Q: What does r2SCAN give for a Ga atom (bonded to 5 O at 1.83 to 2.22 Å) (the higher in coupling of 2 such) in amorphous phase of In-Ga-Zn-O with 3:2:1 cation stoichiometry (non-defective cell, melt-quench realization 4) (remark: such values missed their lab check; a learned potential made the glass)?
A: The quadrupole interaction constant C_Q of the ⁷¹Ga nucleus is 23.7 MHz and the quadrupole asymmetry parameter η is 0.67.

Task: estimate the RPBE on rescaled r2SCAN geometries result for one additional C atom incorporated in an amorphous Ti₄₇N₃₃O₂₀ matrix (one amorphous cell, bottleneck saddle of the minimum-barrier percolation path, N 1.38 Å, Ti 1.97 Å, Ti 1.98 Å, Ti 2.02 Å nearby, zero-point energy excluded) (remark: not checked against measurements; a most stable site has a host atom moved to another place, and a lower one may have been missed; an unconverged hop may be higher; for H in metallic glasses such barriers are mostly above the measured ones; a learned potential made the glass).
Answer: diffusion activation energy 3.84 eV

Task: estimate the r2SCAN result for an O atom (bonded to 1 Ga and 2 Zn; 2.47 Å from the defect) at interstitial H (charge -1; as H on metal; nearest metals Ga at 1.6 Å, Zn at 2.0 Å, Ga at 3.1 Å, Zn at 3.1 Å and Zn at 3.2 Å) in a-Ga-Zn-O (cation ratio Ga:Zn = 5:1) (remark: not checked against measurements; a learned potential made the glass; usually not the lowest form at this charge; includes a lasting rearrangement of the glass; without the cell's charged background, about 0.2 eV higher per unit of positive charge; with the core hole its sign may differ).
Answer: initial-state chemical shift of the O 1s binding energy from its mean in the defect-free film -0.61 eV and ΔE_B(O 1s, initial state) with respect to the same site in the defect-free cell -0.21 eV

Task: estimate the HSE06 on r2SCAN geometries result for an O atom (bonded to 1 Ga and 3 Zn; 3.45 Å from the defect) at an O vacancy with one H 3.0 Å away (charge -1; as H on metal; the missing O was bonded to 2 Ga and 2 Zn; the metals nearest to the vacant site are Ga at 1.1 Å, Ga at 1.7 Å, Zn at 2.5 Å, Ga at 3.2 Å and Zn at 3.4 Å) in amorphous Ga-Zn oxide (Ga:Zn = 2:1) (remark: such values missed their lab check; a learned potential made the glass; metals trap two of the electrons; includes a lasting rearrangement of the glass; the sign means little, as η is near 1).
Answer: oxygen-17 quadrupolar coupling C_Q 3.79 MHz

Q: What does harmonic transition-state theory on optB88-vdW//rev-vdW-DF2 give for chlorine transfer to the surface (SiH₂Cl₂* → SiH₂Cl* + Cl*) on Si-terminated C54-TiSi₂(111) with an initial I adatom density of 5.9 nm⁻² (slab area 1.36 × 10⁻¹⁴ cm² per cell) (remark: the same calculation in rev-vdW-DF2 missed its lab check on clean surfaces' barriers; the surface itself rearranges; the layer rearranges into a lower form than its reference; the layer has a lower arrangement that the search missed; counts from the reactant's rearranged layer; the saddle is mainly another motion than the bond's breaking)?
A: The log10 of the forward rate coefficient in s⁻¹ at 200 °C is -3.8, the log10 of the forward rate coefficient in s⁻¹ at 300 °C is -1.2 and the log10 of the forward rate coefficient in s⁻¹ at 400 °C is 0.6.

Task: estimate the r2SCAN result for an O vacancy with added 2 F near the interface of orthorhombic HfO2(100) on amorphous SiO2 (0.3 Å into the orthorhombic HfO2 from interface 1) (remark: one site in one model; not checked against measurements).
Answer: binding energy (positive if bound) relative to 2 separate atoms of interstitial F 6.0 Å into the amorphous SiO2 (Fermi level at the VBM of orthorhombic HfO2) 6.29 eV, binding energy (positive if bound) relative to 2 separate atoms of interstitial F 6.0 Å into the amorphous SiO2 (Fermi level at mid-gap of orthorhombic HfO2) 5.08 eV and binding energy (positive if bound) relative to 2 separate atoms of interstitial F 6.0 Å into the amorphous SiO2 (Fermi level at the CBM of orthorhombic HfO2) -0.05 eV

Q: What does HSE06 give for Rh(In) in indium monophosphide (lowest-energy configuration for each charge state) (remark: the spin is unsure)?
A: The ε(+1/0) − E_VBM at ΔV/V = -1.5% (hydrostatic) is 0.479 eV, the ε(+1/0) − E_VBM at ΔV/V = +1.5% (hydrostatic) is 0.486 eV, the defect level (+1/0) above E_v with -2% biaxial strain in the (001) plane, in the energetically preferred orientation is 0.448 eV, the defect level (+1/0) above E_v with +2% biaxial strain in the (001) plane, in the energetically preferred orientation is 0.300 eV, the thermodynamic transition level (+1/0) relative to the valence band maximum, uniaxial stress along [110] giving -1% strain, energetically preferred orientation is 0.406 eV and the thermodynamic transition level (+1/0) relative to the valence band maximum, uniaxial stress along [110] giving +1% strain, energetically preferred orientation is 0.465 eV.

Q: What does r2SCAN+rVV10 give for (001)-oriented polar orthorhombic Hf₀.₅Zr₀.₅O₂ (space group Pca2_1) between short-circuited (110)-oriented tungsten electrodes (8 cation planes thick, ordered alloy, bcc W strained to fit the film, abrupt single-domain model, polarization counted from cubic fluorite, with Zr in place of all the outermost cations at its top interface, polarized toward the top interface, planes counted from the interface that the polarization points away from) (remark: not checked against measurements)?
A: The LDOS at E_F (cation plane 1) is 0.097 per eV per cation, the LDOS at E_F (cation plane 2) is 0.0052 per eV per cation, the LDOS at E_F (cation plane 3) is 0.00026 per eV per cation, the LDOS at E_F (cation plane 4) is 2.2e-05 per eV per cation, the LDOS at E_F (cation plane 5) is 4.9e-05 per eV per cation and the LDOS at E_F (cation plane 6) is 0.00055 per eV per cation.

Task: estimate the r2SCAN+rVV10 result for a gain peak (mostly the C-H stretch of CH3 bonded to C; the higher in wavenumber of 2 such) in the infrared difference spectrum (after less before, reacting groups only, field normal to the surface, 20 cm-1 line width) of the step SiH3(NiPr2) → SiH3* + NiPr2* on bare Ru(0001) (1.0 nm² cell) (remark: such values missed their lab check in r2SCAN+rVV10; the product may have lower forms).
Answer: harmonic frequency ω 3041 cm-1

Task: estimate the RPBE//r2SCAN+rVV10 result for the ligand transfer F* + AlCl(CH3)2 → CH3* + AlFCl(CH3), which hands CH3 to the added Al atom (originally bonded to 5 F; already with 1 CH3 in place of as many F) on α-AlF₃(011̄2) carrying one AlF₃ adspecies (periodic surface cell, 1.92 nm² in area) (remark: r2SCAN+rVV10 missed its lab check on barriers; a higher saddle may lie on the way; a lower path may exist; the barrier may be largely the molecule's release from another site; the saddle covers only part of the step).
Answer: activation barrier relative to the adsorbed state 1.39 eV, transition-state energy vs. reactants at infinite separation 0.41 eV, E_TS − E_products(ads) 1.98 eV and overall barrier including desorption (largest rise from any state to a later one) 1.67 eV

Task: estimate the LAK ΔSCF on r2SCAN geometries result for a Zn atom (with a share of the trapped electrons; neighbours O at 1.95, 2.08 and 2.13 Å; nearest metal Ga at 2.40 Å; 1.39 Å from the defect) at an O vacancy (charge 0; the missing O was bonded to 2 Ga and 1 Zn; nearest metals Zn at 1.4 Å, Ga at 1.7 Å, Ga at 3.0 Å, Ga at 3.1 Å and Ga at 3.4 Å) in a-Ga-Zn-O (cation ratio Ga:Zn = 1:1) (remark: not checked against measurements; a learned potential made the glass).
Answer: zinc 2p core-level binding energy minus its mean value in the film without defects -0.27 eV

Task: estimate the r2SCAN on HSE06 geometries result for the (Ge(Y) + Ge(Y)) complex in bixbyite yttrium sesquioxide (charge -1, spin 1/2, on the Y site with 6 O at a mean 2.28 Å and the Y site with 6 O at a mean 2.28 Å, about C1 symmetry, nucleus: Ge with 3 O at 1.92 to 2.03 Å, part of the defect, 3.73 Å from the atom with the most spin) (remark: this charge is never the stable one; the isotropic part lacks core polarization).
Answer: ⁷³Ge Fermi contact hyperfine interaction -0.48 MHz and uniaxial part (A∥ − A_iso)/2 of the Ge-73 hyperfine tensor -0.12 MHz